DFT results

Within r2SCAN+rVV10, Y8RhGe3Te4 (R-3m) is found to have an unscreened Drude ħω_p of 1.92 eV, a lowest bulk plasmon energy of 14.95 eV, a solar absorptance at zero transmittance of 60 %, a visible light transmittance of a 10 nm film of 39 %, a hyperbolic bandwidth of 0.00 eV and an average interband ε₂ between 800 and 2500 nm of 12. Within r2SCAN meta-GGA, VW2B2 (P4/mbm) is found to have an unscreened Drude ħω_p of 4.79 eV, a smallest eigenvalue of the unscreened plasma frequency tensor of 3.51 eV, a solar absorptance at zero transmittance of 39 %, a visible light transmittance of a 10 nm film of 17 %, a hyperbolic bandwidth of 0.00 eV and an average interband ε₂ between 800 and 2500 nm of 48. Within r2SCAN meta-GGA, Rh3In3Ga (R-3m) is found to have a bulk modulus of 147 GPa. Within r2SCAN meta-GGA, Sc4Co3Cu (P4/mmm) is found to have an unscreened plasma frequency of 4.25 eV, a root-mean-square Fermi velocity of 4.93 ×10⁵ m/s, a figure of merit ρ0λ of 14.9 ×10⁻¹⁶ Ω m², a smallest principal plasma frequency of 3.94 eV, a largest principal plasma frequency of 4.40 eV and a ρ0λ along the best axis of 13.5 ×10⁻¹⁶ Ω m². Sr3Pd2Bi3 (Cmcm) was studied in r2SCAN+rVV10, where its interband imaginary permittivity ε″ at 3 eV equals 11 and its interband imaginary permittivity ε″ at 5 eV equals 7.1. Y4PtIn3 (P4/mmm) was studied in r2SCAN meta-GGA, where its Y 4d partial density of states at the Fermi level per eV per Y atom equals 0.65, its Pt 5d partial density of states at the Fermi level per eV per Pt atom equals 0.24, its In 5s partial density of states at the Fermi level per eV per In atom equals 0.038 and its In 5p partial density of states at the Fermi level per eV per In atom equals 0.29. Within r2SCAN meta-GGA, LaAg3Au (P21/m) (remark: metallic, and in good metals electrons carry most of the heat) is found to have a Pugh's ratio B/G of 4.99, a longitudinal elastic wave velocity (vl) of 3.23 km s⁻¹, a shear wave velocity of 1.28 km s⁻¹, an average speed of sound of 1.45 km s⁻¹, a characteristic Debye temperature Θ of 156 K and a theoretical minimum κL of 0.42 W m⁻¹ K⁻¹. Within r2SCAN meta-GGA, Y8AuSe4S3 (R-3m) is found to have a L* value of 71, a CIELAB a* of 2, a yellowness (b*) of 11 and a chroma C* of 12. Sc2AuZn (Fm-3m) was studied in r2SCAN meta-GGA, where its Fermi-level density of states equals 0.61 per eV per atom. Within r2SCAN meta-GGA, Sr4Ca4Mg (I4/mmm) is found to have a heat of formation of 0.03 eV/atom. Within r2SCAN meta-GGA, Ca7Sn3N2 (Cmmm) is found to have a calculated energy band gap of 0.00 eV. Zr2MoNi (P4/mmm) was studied in r2SCAN meta-GGA, where its ε′(633 nm) equals -2.3 and its imaginary part of the dielectric constant at a wavelength of 633 nm equals 25. Within r2SCAN+U, AgMo3O6(PO4)2 (P21/m) is found to have a CBM effective mass of 5.30 m₀. Within r2SCAN meta-GGA, Fe2Ni7 (P-62m) is found to have an ε′(633 nm) of -10 and an imaginary part of the dielectric constant at a wavelength of 633 nm of 28. Within r2SCAN meta-GGA, Hf3Si (I4/mmm) is found to have an ε′(633 nm) of -0.90 and an imaginary part of the dielectric constant at a wavelength of 633 nm of 20. Sn2H3CPO3Cl2 (P-1) was studied in r2SCAN+rVV10 shifted to the HSE06 gap, where its long-wavelength refractive index equals 1.93, its ε_inf equals 3.72, its real refractive index (589 nm) equals 1.99, its static electronic birefringence equals 0.111, its birefringence at 589 nm equals 0.136 and its Abbe number Vd equals 22.